Simulation summary

Si(100)-2×1 fully covered by Cl-Si-Si-Cl dimers, one impact of a neutral 75 eV Ar atom, θ = 0°, impact point 0.1 Å from the topmost atom, Cl, trajectory 0.10 Å from Cl sitting 1.9 Å above the top and 0.67 Å from top-level Si, T = 0 K
functional: r2SCAN+rVV10 on r2SCAN geometries
remark: not checked against measurements; the slab is thin for this impact; not converged with the k-mesh; a longer run might end differently; one trajectory, not a mean
permanent energy change of the relaxed substrate and any sputtered or scattered species at rest, referenced to the unbombarded substrate and free projectile: 17.57 eV

monoclinic zirconium(IV) oxide, Cl_O–Va_O pair, charge +1, on the O site with 3 Zr at 2.05 to 2.16 Å, atom: Cl with 4 Zr at 2.48 to 2.72 Å and 7 O at 2.58 to 3.06 Å, part of the defect
functional: r2SCAN meta-GGA
ground-state partial charge on chlorine from Bader analysis: -0.75 e

gas-phase silylation Ir(EtCp)(CO)2 + SiH4 → Ir(SiH3)(CO)2 + EtCpH, EtCpH: 1-ethylcyclopentadiene
functional: r2SCAN-D4//ωB97X-D3(BJ)
remark: not checked against measurements
ΔHTS (298 K, singlet, step 1 of 2, vs. separated reactants): 106.5 kJ mol⁻¹

zinc-blende cadmium(II) telluride (F-43m, no. 216), Ir_Cd
functional: r2SCAN+rVV10
remark: the spin is unsure
number of unpaired electrons (q = +2): 1
number of unpaired electrons (q = 0): 3
number of unpaired electrons (q = -1): 2
Ir site-projected magnetic moment inside the PAW augmentation sphere, defect charge +2: 0.47 μB
Ir site-projected magnetic moment inside the PAW augmentation sphere, defect charge 0: 1.58 μB
Ir site-projected magnetic moment inside the PAW augmentation sphere, defect charge -1: 1.15 μB

single O vacancy near where Al2O3 meets the Ga-terminated (001) face of GaAs, 4.7 Å into the amorphous Al2O3 from interface 2, the lower cation-terminated (001) face of GaAs against Al2O3, at a site bonded to 4 Al, Fermi level at the VBM of GaAs, against O2 molecules
functional: HSE06 hybrid DFT
remark: one site in one model; includes a wider rearrangement of the stack; not converged with the cell's size; a lower structure may be missing; not checked against measurements
ΔHf (q = +2): 4.13 eV

w-aluminium nitride, Si_Al–Va_N pair, charge -3, spin 1/2, about Cs symmetry, nucleus: Si with 3 Al at 2.32 to 2.35 Å and 2 N at 2.65 to 2.66 Å, part of the defect and with the most spin
functional: PBEsol on HSE06 geometries
net unpaired spin inside the atomic Voronoi polyhedron: 0.360 electrons

anatase-phase TiO2 (space group I41/amd) with 3.12% of the O atoms replaced by H (1.8×10²¹ cm⁻³), periodically doped with neutral impurities, r2SCAN cell parameters from before doping, excluding SOC
functional: HSE06 on r2SCAN geometries
remark: this method missed its lab check
calculated energy gap change of the dopant-free host with an equal number of excess electrons in a homogeneous neutralizing background: -0.060 eV
optical mass m_opt with the donors replaced by host atoms and jellium at the same free-electron count: 0.952 m_0
unscreened plasma energy ħω_p of the undoped host at the same electron density in jellium: 1.63 eV

amorphous multicomponent oxide with In, Ga and Zn cations in a mole ratio of 2:1:1, In atom (bonded to 6 O; to 5 O without the defect; 3.64 Å from the defect) at an O vacancy with one H 2.6 Å away (charge -1; as H on metal; the missing O was bonded to 1 In, 1 Ga and 2 Zn; the metals nearest to the vacant site are Ga at 1.6 Å, In at 1.7 Å, Zn at 2.2 Å, Zn at 2.3 Å and Zn at 3.6 Å)
functional: LAK on r2SCAN geometries
remark: such values missed their lab check, which had only other elements; a learned potential made the glass; metals trap two of the electrons, and in HSE06 such forms are almost never as stable as charge +1
¹¹⁵In quadrupolar coupling constant C_Q: 288 MHz

the gas-phase dissociative ionization e⁻ + Si(NMe2)4 → Si(NMe2)3 + NMe2⁺ (rearranged) + 2 e⁻
functional: ωB97M-V//ωB97X-D3(BJ)
remark: not checked against measurements
0 K thermochemical threshold energy: 10.07 eV

boron nitride (BN), N knock-on, hexagonal BN structure, bonded to 3 B, 192-atom cell at 0 K, at r2SCAN+rVV10's lattice, kicked about 3° off [-1010], 3° from pointing at a bonded neighbour, on a line that passes 0.1 Å from the B atom 1.4 Å ahead, one trajectory after a recoil of 88.7 eV
functional: RPBE on r2SCAN geometries
remark: not checked against measurements
trajectory's peak potential energy above that of the defect-free crystal: 57.86 eV

ZB gallium monoarsenide, N_As–Va_As pair, N↑ − N↓ equivalent to 1 μB at q = 0 and 0 μB at q = -1, higher-lying local minimum at q = 0
functional: r2SCAN + one-dimensional multiphonon theory with HSE06 coupling
remark: one charge is never the lowest (negative U); one vibration describes it poorly; from an extrapolated curve; near or past the s-wave limit, so it only shows fast capture; such values missed their lab check badly, and real capture can be far faster
hole-capture cross section of the -1 charge state at room temperature, direct multiphonon process: 1.9e-13 cm²

Ga2O3 (amorphous), O atom (bonded to 3 Ga at 1.84 to 2.01 Å), quenched sample no. 7, free of defects
functional: LAK on r2SCAN geometries
remark: such values missed their lab check; a learned potential made the glass
NQCC C_Q for ¹⁷O: 6.34 MHz